Computed values

At the r2SCAN level, the (010) orthorhombic MoPuB<sub>4</sub> surface (space group Pbam) (terminated by 2 B, with Pu beneath) shows a work function of 3.84 eV.
According to r2SCAN, the (021) orthorhombic Mn<sub>5</sub>Ge<sub>2</sub> surface (space group Ibam) (Mn-terminated, with Mn and MnGe<sub>2</sub> beneath) has a work function of 4.39 eV.